Simulation summary

Within SCAN+rVV10, PtCu3 [Pm-3m] is found to have an average DOS within approximately ±0.4 eV of the Fermi level of 0.488 states/eV per atom.